Simulation summary

the gas-phase ion-pair dissociation e⁻ + GeH(NH2)2 → Ge(NH2)2⁺ + H⁻ + e⁻ was studied in r²SCAN-D4//ωB97X-D3(BJ) (remark: not checked against measurements), where its thermodynamic energy threshold E_thr at 0 K equals 9.12 eV.

the gas-phase dissociative electron attachment e⁻ + Si(allyl)F3 → SiF3 + allyl⁻ was studied in PBE0-D3(BJ)//ωB97X-D3(BJ) (remark: not checked against measurements), where its thermodynamic energy threshold E_thr at 0 K equals 3.02 eV.

Within PBE0-D3(BJ)//ωB97X-D3(BJ), the gas-phase ion-pair dissociation e⁻ + POF3 → POF2⁺ + F⁻ + e⁻ (remark: not checked against measurements) is found to have a thermodynamic energy threshold E_thr at 0 K of 12.79 eV.

the gas-phase dissociative ionization e⁻ + GeMe3Cl → GeMe3 + Cl⁺ + 2 e⁻ was studied in PBE0-D3(BJ)//ωB97X-D3(BJ) (remark: not checked against measurements), where its thermodynamic energy threshold E_thr at 0 K equals 17.42 eV.